DFT results

crystal  symmetry  functional  resistivity at 300 K [μΩ cm]
Al<sub>3</sub>CuTi<sub>4</sub>  P4/mmm  DFT-PBEsol  23.7